First-principles data

formula, symmetry, functional, Sommerfeld coefficient γ [mJ/(mol K²)]
NbReSi, P-62m, PBEsol with the coupling to phonons, 9.19